Calculations on the (001) face of orthorhombic H<sub>4</sub>PtSr (Immm) (d<sub>slab</sub> = 10.5 Å) with HSEsol yield a VBM depth below vacuum of 6.68 eV. Calculations on the (100) face of orthorhombic ordered In<sub>0.6</sub>Al<sub>0.4</sub>P<sub>0.8</sub>As<sub>0.2</sub> (Imm2) (d<sub>slab</sub> = 8.1 Å) with HSE06 yield a VBM depth below vacuum of 5.76 eV.